Within r²SCAN, the (110) surface of rock salt CaO [Fm3̄m] (10.2 Å thick layer) is found to have an ionisation energy of 3.79 eV. Within PBE, the (100) surface of PbSbS₂Br [C2/m] (20.5 Å thick layer) is found to have an ionisation energy of 5.00 eV. A neutral Si-on-P antisite (site 1 of 3) in a sheet of SiP (36-atom cell) was studied in PBEsol (remark: doubtful), where its ionisation energy equals 5.59 eV. Within r²SCAN, the (001) surface of marcasite FeTe₂ [Pnnm] (7.8 Å thick layer) (remark: doubtful) is found to have an ionisation energy of 4.90 eV.